a shorted capacitor of polar (Pca21) Hf0.5Zr0.5O2 (001) between W(110) electrodes, 8 cation planes thick, ordered alloy, bcc W strained to fit the film, abrupt single-domain model, polarization counted from cubic fluorite, polarized from bottom to top, with one added H atom between cation planes 5 and 6 from the bottom, one per 79 Å², neutral cell, planes counted from the interface that the polarization points away from
functional: r2SCAN+rVV10
remark: not checked against measurements
defect-induced band-edge shift in cation plane 7 (referenced to E_F): -0.22 eV
defect-induced band-edge shift in cation plane 8 (referenced to E_F): 0.00 eV